DFT results

| Crystal | Space group | Theory | Result |
|---|---|---|---|
| MgRuIrO6 | P-31c | DFT (r2SCAN) | theoretical band gap with SOC 0.00 eV |
| SrLa2O4 | No. 62 | DFT (r2SCAN) | E_g (r2SCAN, no SOC) 3.71 eV |